First-principles data

When an O atom (bonded to 1 Ga and 3 Zn; 2.75 Å from the defect) at an O vacancy (charge +2; the missing O was bonded to 2 Ga and 1 Zn; nearest metals Zn at 1.6 Å, Ga at 2.2 Å, Ga at 2.6 Å, Zn at 3.2 Å and Ga at 3.3 Å) in Ga-Zn-O in the amorphous phase (Ga:Zn at. ratio 1:1) is calculated with r2SCAN meta-GGA (remark: such values missed their lab check; a learned potential made the glass; includes a lasting rearrangement of the glass), the quadrupole coupling C_Q of ¹⁷O is 1.42 MHz and the field-gradient asymmetry η is 0.14.

We ran DFT (PBEsol) on the band of the umbrella of CH3 bonded to O (one mode per cell) at the reacting site after the step O-H* + Hf(MeCp)2Me(OMe) → O-Hf(MeCp)Me(OMe)* + MeCpH on α-cristobalite SiO2(101) with 4.9 single silanols per nm² (1.6 nm² cell) (remark: not checked against measurements; the product may have lower forms; rough, from few k-points) and found that its infrared intensity (per cell, summed over both in-plane directions) is 1.8 km/mol.

We ran RPBE ΔSCF on r2SCAN+rVV10 geometries on a C atom (bonded to 3 H and N; one of 4 alike) of intact adsorbed Mo(NtBu)2(NMe2)2 on (2×2)-O/Ru(0001) (0.25 ML, hcp hollow) (coverage 0.57 per nm²) (remark: its lab check passed, but had no case like this) and found that its core-level C 1s binding energy (from the Fermi level, calibrated to one measured line) is 284.75 eV.

When a C atom (bonded to 2 O and C) of intact adsorbed acetic acid on fluorinated ZnO(10-10) (wurtzite) with F at 11.9 per nm² (coverage 0.75 per nm²) is calculated with PBEsol ΔSCF on r2SCAN+rVV10 geometries (remark: not checked against measurements; the surface is metastable, as it has a lower form; less sure, as electrons probably drifted into a level that the hole pulls down), the core-level C 1s binding-energy shift (relative to C bonded to 2 O and C in gaseous AcOH) is 0.03 eV.